Ga2O3 in the amorphous phase, O atom (neighbours Ga at 1.83 Å (which has 4 O), Ga at 1.93 Å (5 O), Ga at 1.97 Å (4 O); 3.03 Å from the defect) at an O vacancy (charge 0; the missing O was bonded to 3 Ga; nearest metals Ga at 1.4 Å, Ga at 1.7 Å, Ga at 2.3 Å, Ga at 3.3 Å and Ga at 3.4 Å), 1 eV line broadening, absolute energy scale set by the measured peak of ZnO by r2SCAN with a full core hole (remark: such values missed their lab check; a learned potential made the glass; includes a lasting rearrangement of the glass) → X-ray absorption onset E_onset at the O K edge (0.25 Mb criterion) 532.70 eV, center of gravity of the O K-edge absorption from 528 to 548 eV 538.78 eV, photon energy of the 1st of 2 absorption maxima at the oxygen K edge 533.9 eV, energy of the 2nd of 2 peaks in the O K-edge XANES 538.0 eV